HSE06 hybrid DFT run on rutile germanium dioxide in P42/mnm, No. 136, point defect Bi_Ge finished: nearest-neighbour Bi–O distance, charge state +1 = 2.02 angstrom, Δr(Bi) from the lattice site, q = +1 = 0.00 angstrom, nearest-neighbour Bi–O distance, charge state 0 = 2.10 angstrom, Δr(Bi) from the lattice site, q = 0 = 0.00 angstrom, nearest-neighbour Bi–O distance, charge state -1 = 2.16 angstrom, Δr(Bi) from the lattice site, q = -1 = 0.16 angstrom